When the point defect P<sub>O</sub> (site 1 of 2) in ramsdellite-type titania (sublattice concentration 1/16) is calculated with HSE06 hybrid DFT (remark: doubtful), the computed widest gap in the density of states around E<sub>F</sub> is 0.928 eV. When TiO2 (TiO2(B)) is measured, the band gap is 3.0 eV (n-type).
We ran DFT-LDA on Sn<sub>3</sub>SSe<sub>5</sub> (space group No. 157) and found that its m<sub>h</sub>* (harmonic average over directions) is 0.516 mₑ.